defect chalcopyrite CdGa2Se4 in I-4 by r²SCAN → lowest optical phonon at the zone centre (negative if imaginary) 64.15 cm⁻¹
GeS, sheet by PBEsol → electron affinity 3.33 eV